First-principles data

When Cu$_{2}$GdLaO$_{2}$S$_{2}$ (space group No. 99) is calculated with r²SCAN, the EFG tensor eigenvalue V$_{zz}$ for O is -1.33 ×10²¹ V/m², the asymmetry parameter of the electric field gradient at O is 0.45, the unsigned quadrupole coupling constant (QCC) of O is 0.822 MHz and the highest pure quadrupole resonance frequency of oxygen is 0.238 MHz.

When Cl$_{4}$FeRb$_{2}$ (space group No. 139) is calculated with r2SCAN+U+rVV10, the EFG tensor eigenvalue V$_{zz}$ for Rb is -1.00 ×10²¹ V/m², the asymmetry parameter of the electric field gradient at Rb is 0.00, the unsigned quadrupole coupling constant (QCC) of Rb is 3.23 MHz, the highest pure quadrupole resonance frequency of rubidium is 1.61 MHz, the EFG tensor eigenvalue V$_{zz}$ for Fe is 18.1 ×10²¹ V/m² and the asymmetry parameter of the electric field gradient at Fe is 0.00.